First-principles data

optB86b-vdW gives the (10-11) surface of Y2Ga3Al3 (space group R-3m) (10.4 Å film) (remark: doubtful: it includes the strain energy of another functional's geometry) a surface formation energy of 1.19 J/m^2.

DFT-HSE06 predicts that the (11-20) rhombohedral ordered GeSe₀.₅Te₀.₅ surface (space group R3m, no. 160) (6.1 Å slab) has a surface formation energy of 0.33 J/m^2.

DFT-PBEsol gives the (100) tetragonal MgPt₂Al surface (space group I4/mmm, no. 139) (8.2 Å slab) a surface formation energy of 1.60 J/m^2.

DFT-PBEsol predicts that the (100) monoclinic Ga₄AlN₃P₂ surface (space group C2, no. 5) (3.8 Å slab) has a surface formation energy of 1.55 J/m^2.

r²SCAN+D3(BJ) predicts that the (001) surface of RhNbO4 (space group P2/c) (7.7 Å film) has a surface formation energy of 1.89 J/m^2.

r²SCAN+rVV10 predicts that the (001) orthorhombic Ru₄Ni surface (space group Immm, no. 71) (13.1 Å slab) has a surface formation energy of 3.23 J/m^2.

r²SCAN+D3(BJ) gives the (100) monoclinic CaAlSiN₃ surface (space group P2₁, no. 4) (9.8 Å slab) a surface formation energy of 1.89 J/m^2.

DFT-r2SCAN gives the (11-20) rhombohedral La₂RuSi surface (space group R3m, no. 160) (6.3 Å slab) a surface formation energy of 0.96 J/m^2.

PBEsol+D3(BJ) gives the (0001) hexagonal Mg₂Ga surface (space group P6₃/mmc, no. 194) (14.4 Å slab) (remark: doubtful: it includes the strain energy of another functional's geometry) a surface formation energy of 0.94 J/m^2.

DFT-HSE06 predicts that the (100) tetragonal Sc₅As₄S surface (space group I4/m, no. 87) (8.5 Å slab) (remark: doubtful: it includes the strain energy of another functional's geometry) has a surface formation energy of 1.00 J/m^2.

DFT-HSE06 gives the (11-20) trigonal Co₅Pd₃ surface (space group P3m1, no. 156) (3.9 Å slab) (remark: doubtful: it includes the strain energy of another functional's geometry) a surface formation energy of 1.61 J/m^2.

PET-OMat-S (machine-learned potential) predicts that the (100) tetragonal SrPd₄Si₄ surface (space group I4/m, no. 87) (8.3 Å slab) has a surface formation energy of 1.07 J/m^2.

DFT-PBEsol predicts that the (001) surface of RuAsTe (space group P21/c) (11.7 Å film) has a surface formation energy of 1.22 J/m^2.

DFT-r2SCAN predicts that the (110) tetragonal MgAu₅Cu₄ surface (space group P4/mmm, no. 123) (9.0 Å slab) has a surface formation energy of 1.03 J/m^2.

DFT-PBEsol predicts that the (10-10) hexagonal Zr₃CoAl₃Sn₂ surface (space group P-62m, no. 189) (12.1 Å slab) has a surface formation energy of 1.21 J/m^2.

DFT-HSE06 gives the (100) K2NiF4-type Ca₂SiO₄ surface (space group I4/mmm, no. 139) (8.9 Å slab) a surface formation energy of 1.26 J/m^2.